crystal, space group, method, Tl-site bond length averaged over the 4 nearest neighbours [angstrom]
SrCa₂Tl₂As₄, C2/m, DFT-r2SCAN, 2.769
Cu₂Tl₂STe₃, C2, DFT-r2SCAN, 2.842